DFT results

When the loss of one Br atom from adsorbed MoBr$_{4}$ to the Mo(110) surface, leaving MoBr$_{3}$* and Br*, at an aluminum precoverage of 14.3 atoms per nm² (supercell area of 1.12 nm²) is calculated with optB88-vdW//rev-vdW-DF2 (remark: the same calculation in rev-vdW-DF2 missed its lab check on clean surfaces' barriers), the saddle-point energy with respect to the gaseous reactant is -3.53 eV.